{"formula": "orthorhombic Ni2Si", "sg": "Pnma, No. 62", "case": "vanadium-for-Ni substitution, energetically preferred site among the inequivalent ones", "xc": "r²SCAN", "Bader charge on V [e]": 1.05, "V magnetic moment [Bohr magnetons]": 1.42, "defect relaxation volume [Å^3]": 5.1, "closest V-Si contact [Å]": 2.45, "closest V-Ni contact [Å]": 2.55}
{"formula": "(2×1)-reconstructed Si(100) surface with each dimer atom capped by one H", "case": "V atom (in Cl2OV; bonded to O and 2 Cl, and to Si of the surface) of the adsorbed product of the step Si-H* + VOCl3 → Si-VOCl2* + HCl, at a coverage of 0.85/nm²", "xc": "r2SCAN on r2SCAN+rVV10 geometries", "remark": "the product may have lower forms; less sure, as electrons probably drifted into a level that the hole pulls down", "Bader charge of V with the core hole (hole charge included) [e]": 1.32, "Bader electron gain ΔN of the adsorbate in response to core ionization (overestimates the transferred charge)": 0.88}
{"formula": "V atom inserted into amorphous W4N", "case": "largest-void insertion with ionic relaxation, mean of the per-site values", "xc": "r²SCAN", "remark": "a learned potential made the glass", "Bader partial charge of vanadium at rest, not at the saddle point [e]": 0.94, "volume enclosed by the zero-flux surfaces around V at its equilibrium site [Å^3]": 9.4, "magnetic moment of V at rest (not at a saddle point) [Bohr magnetons]": 0.2, "minimum interatomic distance to V at its resting site [Å]": 2.03}
{"formula": "hexagonal Os", "sg": "P63/mmc, No. 194", "case": "substitutional vanadium impurity", "xc": "r²SCAN", "Bader charge on V [e]": 1.26, "V magnetic moment [Bohr magnetons]": 0, "defect relaxation volume [Å^3]": -0.9, "closest V-Os contact [Å]": 2.66}